crystal & method & remark & energy of substitutional Si relative to the lowest-energy Si configuration there [eV] & energy of the Si_Cu–v_Cu pair above the most favourable Si configuration there [eV] & relative energy of the Si interstitial or interstitialcy, referenced to the most stable Si state there [eV] \\
\hline
diffusion of silicon atoms along the Σ9 coincidence-site-lattice symmetric tilt boundary (221)[1-10] in fcc copper & DFT (PBEsol) & the same calculation in r2SCAN missed its lab check & 0.00 & 0.55 & 0.76 \\